| crystal | system | theory | remark | result |
|---|---|---|---|---|
| clean Ru(0001) | reaction Ru(tmm)(CO)3 → Ru(tmm)(CO)2* + CO* (Ru(tmm)(CO)3 = tricarbonyl(trimethylenemethane)ruthenium) at a full inhibitor layer of aniline (bound by aniline → C6H6N* + ½ H2; 1.9 per nm²), less one molecule per cell,, 1.57 nm² cell | r2SCAN+rVV10 | - | Bader charge of the reacting C atom at the transition state 0.73 e |
| bare Cu(111) | reaction Ta(NMe2)5 → C10H29N5Ta* + H* (by C-H scission; Ta(NMe2)5 = pentakis(dimethylamido)tantalum) at a full inhibitor layer of acetylacetone (enol) (bound by Hacac → C5H7O2* + ½ H2; 2.7 per nm²), less one molecule per cell,, 1.48 nm² cell | r2SCAN+rVV10 | an unconfirmed saddle; the inhibitors move aside, over an unknown barrier | Bader charge of the reacting C atom at the transition state 0.57 e; Bader charge of the reacting H atom at the transition state -0.23 e |
| methylated amorphous SiO2 (a model of SiOCH), with 2.8 Si-CH3 and 1.4 OH per nm² | reaction [CO2]H* + RuO4 → [CO2]ORuO2(OH)* at a full inhibitor layer of HCOOH (bound by HCOOH + OH* → CHO2* + H2O; 1.4 per nm²), 1.45 nm² cell | r2SCAN+rVV10 | one patch of a glass that a learned potential made; the slab may have a lower form | Bader charge of the reacting C atom at the transition state 1.71 e; Bader charge of the reacting H atom at the transition state 0.35 e |
| bare Mo(110) | reaction C2H3O* + H2O → C2H4O + OH* at a full inhibitor layer of acetic acid (bound by AcOH → C2H3O* + O* + ½ H2; 3.9 per nm²), 1.54 nm² cell | r2SCAN+rVV10 | - | Bader charge of the reacting C atom at the transition state -0.19 e; Bader charge of the reacting H atom at the transition state 0.44 e |